DFT results

formula, symmetry, system, functional, remark, result
β-Ga2O3, C2/m, "vacancy of Ga, on the Ga site with 4 O neighbours at a mean 1.84 Å, net spin 1 μB at charge 0 and 2 μB at charge -1, in a metastable form at charge 0", HISS, one charge is never the lowest (negative U); may be a broken-symmetry spin state; such values missed their lab check, vertical emission energy for radiative electron capture at charge state 0 2.05 eV; vertical photoionization energy for electron emission from charge state -1 5.05 eV
beta-N4Si3, -, "substitutional vanadium impurity at the Si site, net spin moment: 1 μB for charge 0, 2 μB for charge -1", HSE06, such energies were too low in their lab check, "vertical emission energy for radiative electron capture at charge state 0 2.27 eV; vertical photoionization energy for electron emission from charge state -1 3.86 eV; Eem^vert (h⁺ capture, initial q = -1) 1.91 eV; vertical optical ionization energy, hole to the valence band, initial charge state 0 3.50 eV"
α-Al2O3, R-3c, "Ir on Al's site, net spin 1 μB at charge -3 and 0 μB at charge -4", DD-r2SCAN, one charge is never the lowest (negative U); an unsure charge correction; such values missed their lab check, "vertical emission energy for radiative electron capture at charge state -3 0.55 eV; vertical photoionization energy for electron emission from charge state -4 4.55 eV; Eem^vert (h⁺ capture, initial q = -4) 5.60 eV; vertical optical ionization energy, hole to the valence band, initial charge state -3 9.60 eV"
4H-CSi, -, "Ir_Si, Si_h site, net magnetic moment 1 μB when the charge is 0 and 2 μB when it is -1", r²SCAN, such energies were too low in their lab check, "vertical emission energy for radiative electron capture at charge state 0 0.36 eV; vertical photoionization energy for electron emission from charge state -1 0.89 eV; Eem^vert (h⁺ capture, initial q = -1) 1.71 eV; vertical optical ionization energy, hole to the valence band, initial charge state 0 2.25 eV"
baddeleyite-type HfO2, -, "Cu_i, net spin moment: 0 μB for charge +3, 1 μB for charge +2", DD-r2SCAN, such values missed their lab check, vertical emission energy for radiative electron capture at charge state +3 4.53 eV
InGaZnO4, P2/m, "Co on Ga's site, with its cations ordered, net spin 4 μB at charge 0 and 3 μB at charge -1", DD-r2SCAN, such values missed their lab check, "vertical emission energy for radiative electron capture at charge state 0 0.41 eV; vertical photoionization energy for electron emission from charge state -1 2.65 eV; Eem^vert (h⁺ capture, initial q = -1) 1.43 eV; vertical optical ionization energy, hole to the valence band, initial charge state 0 3.67 eV"
α-quartz SiO2, P3221, "interstitial Cu, net spin 1 μB at charge 0 and 0 μB at charge -1, in a metastable form at charge 0", HSE06, one charge is never the lowest (negative U); such energies were too low in their lab check, "vertical emission energy for radiative electron capture at charge state 0 2.80 eV; vertical photoionization energy for electron emission from charge state -1 5.12 eV; Eem^vert (h⁺ capture, initial q = -1) 2.70 eV; vertical optical ionization energy, hole to the valence band, initial charge state 0 5.03 eV"
gallium nitride GaN, -, "Ag_Ga, net spin moment: 2 μB for charge 0, 1 μB for charge -1", DD-r2SCAN, such values missed their lab check, "vertical emission energy for radiative electron capture at charge state 0 1.79 eV; vertical photoionization energy for electron emission from charge state -1 2.62 eV; Eem^vert (h⁺ capture, initial q = -1) 1.07 eV; vertical optical ionization energy, hole to the valence band, initial charge state 0 1.90 eV"